Simulation summary

GaAl2P2As (Cm)
functional: PBE
average electron effective mass: 0.26 mₑ

MgCd2HgTe4 (Cm), -1.2% uniaxial strain along [001]
functional: PBEsol
computed smallest direct gap: 0.674 eV